Simulation summary

| Formula | Space group | Case | Theory | Result |
|---|---|---|---|---|
| BeZnS2 | Pmn21 | (010) surface, 7.2 Å film | DFT-HSE06 | surface energy σ 0.5 J m⁻² |
| molybdenum ditelluride | P-6m2 | two-dimensional (2D) nanosheet, 4L | rVV10 | electron band mass 0.62 mₑ |
| Zr4ZnGa | P4/mcc | (101) surface, 8.2 Å film | PET-MAD-S 1.6 (machine-learned potential) | surface energy σ 1.8 J m⁻² |
| Ba2Mg4Sn3Sb | P-4m2 | Ar_i[0], 30-atom supercell | DFT-r2SCAN | maximum change in position of a host atom 0.929 Å |